DFT results

Ru5Ta (No. 65); DFT-LDA; density of states within about 0.2 eV of the Fermi level: 1.010 states/eV per atom
In5N2PAs2 (No. 160); HSE06 hybrid DFT; density of states within about 0.2 eV of the Fermi level: 0.085 states/eV per atom
NiPt2W (No. 139), fixed TaPt2Ni cell; HISS; density of states within about 0.2 eV of the Fermi level: 0.359 states/eV per atom; spin polarisation near the Fermi level: 32.01 %; largest spin moment on one atom: 0.540 μB
Hf2TiN (Immm); MN15-L; density of states within about 0.2 eV of the Fermi level: 0.465 states/eV per atom; mean Fermi velocity: 3.987 10⁵ m/s
NiAs-type SnCu (P63/mmc); DFT (PBEsol); density of states within about 0.2 eV of the Fermi level: 0.312 states/eV per atom; mean Fermi velocity: 11.32 10⁵ m/s; Drude plasma energy (mean over directions): 8.242 eV; Drude plasma energy (in the basal plane): 8.555 eV; Drude plasma energy (along c): 7.579 eV; resistivity times mean free path, ρλ (mean over directions): 8.923 10⁻¹⁶ Ω m²
AlV3 (No. 123), biaxially strained by -2.4% in the (100) plane, cell otherwise fixed; DFT (PBEsol); density of states within about 0.2 eV of the Fermi level: 0.725 states/eV per atom; mean Fermi velocity: 2.861 10⁵ m/s; energy relative to the unstrained cell: 19.34 meV/atom; mean in-plane stress, positive in tension: -10.06 GPa
Al2In2N3As (No. 25); HSE06 hybrid DFT; density of states within about 0.2 eV of the Fermi level: 0.095 states/eV per atom
Li2Pb (Cmcm); DFT (PBEsol); density of states within about 0.2 eV of the Fermi level: 0.276 states/eV per atom
ordered PdS0.5Se0.5 (No. 115); DFT (PBEsol); density of states within about 0.2 eV of the Fermi level: 0.321 states/eV per atom; mean Fermi velocity: 2.080 10⁵ m/s; shear modulus (Hill average): 15.82 GPa; Young's modulus (Hill average): 45.14 GPa; elastic constant C11: 133.0 GPa; elastic constant C12: 55.51 GPa
CoVGe (No. 194), biaxially strained by -2.4% in the (0001) plane; DFT (PBEsol) (remark: doubtful: the average over energy may be far from the value at the Fermi level itself, and can even change the other way); density of states within about 0.2 eV of the Fermi level: 1.032 states/eV per atom
C49 HfGe2, +1% uniaxial deformation along [001]; r2SCAN+SOC; density of states within about 0.2 eV of the Fermi level: 0.256 states/eV per atom
L10 AuCu (P4/mmm), -2.4% uniaxial strain along [001], other dimensions held; WC; density of states within about 0.2 eV of the Fermi level: 0.298 states/eV per atom